According to BEEF-vdW, PtIrGe2 in P2_1/m (remark: doubtful: it includes the strain energy of another functional's geometry) has an E_f of -0.36 eV/atom. At the optB88-vdW level, W4Ge3Si5 in Amm2 (remark: doubtful: it includes the strain energy of another functional's geometry) shows an E_f of 0.04 eV/atom. According to r2SCAN+rVV10, ZrIBr2 in Cmcm (remark: doubtful: it includes the strain energy of another functional's geometry) has an E_f of -1.68 eV/atom. At the HSE06 hybrid DFT level, RhTeS2 in R-3m (remark: doubtful: it includes the strain energy of another functional's geometry) shows an E_f of -0.38 eV/atom.